DFT results

We ran r2SCAN meta-GGA on Ti2MnFeIr2Al2 [P-4m2] and found that its R at λ = 450 nm is 47 %, its R at λ = 550 nm is 46 %, its R at λ = 633 nm is 46 % and its R at λ = 650 nm is 47 %. We ran r2SCAN meta-GGA on ZnPt$_{2}$Si$_{2}$ [C2/m, #12] and found that its R at λ = 450 nm is 46 %, its R at λ = 550 nm is 50 %, its R at λ = 633 nm is 48 % and its R at λ = 650 nm is 48 %. When YRhAl [P-62m] is calculated with r2SCAN meta-GGA, the R at λ = 450 nm is 57 %, the R at λ = 550 nm is 45 %, the R at λ = 633 nm is 48 % and the R at λ = 650 nm is 50 %. We ran r2SCAN meta-GGA on Zn$_{2}$AuLa [F-43m, #216] and found that its R at λ = 450 nm is 42 %, its R at λ = 550 nm is 65 %, its R at λ = 633 nm is 73 % and its R at λ = 650 nm is 74 %. We ran r2SCAN meta-GGA on In$_{3}$Pt$_{5}$ [Cmmm, #65] and found that its R at λ = 450 nm is 55 %, its R at λ = 550 nm is 60 %, its R at λ = 633 nm is 57 % and its R at λ = 650 nm is 57 %. We ran r2SCAN meta-GGA on BiY$_{6}$S$_{4}$ [Cmcm, #63] and found that its R at λ = 450 nm is 31 %, its R at λ = 550 nm is 47 %, its R at λ = 633 nm is 54 % and its R at λ = 650 nm is 56 %. When Cu$_{3}$Sr$_{2}$Si$_{5}$ [Ibam, #72] is calculated with r2SCAN meta-GGA, the R at λ = 450 nm is 49 %, the R at λ = 550 nm is 50 %, the R at λ = 633 nm is 50 % and the R at λ = 650 nm is 49 %. We ran r2SCAN meta-GGA on Sr2PdZn2P3 [P63/mmc] and found that its R at λ = 450 nm is 34 %, its R at λ = 550 nm is 30 %, its R at λ = 633 nm is 32 % and its R at λ = 650 nm is 32 %.